Within r²SCAN, averaged at 300 K, monoclinic LiGaSi2O6 (space group C2/c, no. 15) is found to have a ⟨mh*⟩ of 4.33 m_e. Within r²SCAN+rVV10, averaged at 300 K, monoclinic Sr4GeS5 (space group P2_1/m, no. 11) is found to have a ⟨mh*⟩ of 0.56 m_e. Within r²SCAN+rVV10, averaged at 300 K, NaNbN2 (space group Fd-3m) is found to have a ⟨mh*⟩ of 1.23 m_e. Within r²SCAN+rVV10, averaged at 300 K, K2AuBi (space group Cmcm) is found to have a ⟨mh*⟩ of 1.47 m_e. Within r²SCAN, averaged at 300 K, orthorhombic Zn3SeS2 (space group Pmn2_1, no. 31) is found to have a ⟨mh*⟩ of 0.53 m_e. WS4 (space group Cm) was studied in r²SCAN+D4, averaged at 300 K, where its ⟨mh*⟩ equals 1.46 m_e. Within r²SCAN, averaged at 300 K, monoclinic ScSn2SbO8 (space group P2, no. 3) is found to have a ⟨mh*⟩ of 6.30 m_e. CaSnGeO5 (space group C2/c) was studied in a calculation of effective masses (r²SCAN on HSE06's structure, without spin-orbit coupling), where its ⟨mh*⟩ equals 3.68 m_e, its electron density-of-states effective mass equals 0.36 m_e, its lightest principal electron mass equals 0.35 m_e, its m*e along the heaviest axis equals 0.38 m_e, its interband spacing to the next-higher band at the electron band edge equals 2.78 eV and its m*_DOS,h equals 9.14 m_e. AgBiSCl2 (space group Cmcm) was studied in r²SCAN, averaged at 300 K, where its ⟨mh*⟩ equals 1.284 m_e. HgAl2S4 (space group I-4) was studied in r²SCAN, averaged at 300 K, where its ⟨mh*⟩ equals 2.34 m_e.